BeNb3O6 [Cmc21] was studied in r2SCAN, where its shear modulus equals 90 GPa and its Young's modulus equals 225 GPa.

Within r2SCAN, germanium nitride [P-3m1] is found to have an energy of formation of -0.08 eV per atom. Measurements on Ge3N4 (phase not stated) find a formation enthalpy of -61.9 kJ/mol (298 K).

Within r2SCAN+D4, nevskite (BiSe) [P-3m1] is found to have a shear modulus of 17 GPa and a Young's modulus of 44 GPa.

MnFeF5 [Cmcm] was studied in r2SCAN+U, where its largest atomic moment equals 4.14 μB, its magnetisation equals 0.00 T and its lead of parallel spins over the best other order equals -91 meV per magnetic atom.